First-principles data

Nd<sub>11</sub>Cu<sub>4</sub>In<sub>9</sub> [#65]; r²SCAN; bulk modulus K: 59 GPa